Calculated properties

* rhombohedral Ta2NbWC4(11-20) surface (R3m, no. 160), 4.7 Å film: PBEsol work function 4.40 eV
* rhombohedral Ni3Ge2(0001) surface (R-3m, no. 166), 18.3 Å film: TASK work function 4.50 eV
* ZrNb2Mo2, (001)-oriented film, about 9 Å thick (on the ordered crystal's own axes), with W for the outermost Mo: HSE06 work function 4.67 eV
* rhombohedral UPt(11-20) surface (R-3m, no. 166), 5.7 Å film: r2SCAN (remark: doubtful) work function 2.76 eV